Calculated properties

Crystal  Space group  Case  Functional  Remark  Ballistic conductance per unit width for a Fermi level shift of -0.2 eV [G₀/nm]  Ballistic conductance per unit width for a Fermi level shift of -0.1 eV [G₀/nm]  Ballistic conductance per unit width for a Fermi level shift of +0.1 eV [G₀/nm]  Ballistic conductance per unit width for a Fermi level shift of +0.2 eV [G₀/nm]
platinum  Fm-3m  free-standing 1.13 nm thick (111) film, thickness: 5 atomic layers, top-side adsorbate: ordered H at 7.5 atoms/nm², temperature: 300 K, transport direction: [1-21]  r2SCAN on rescaled PBEsol geometries  not checked against measurements  24.2  25.3  19.8  17.6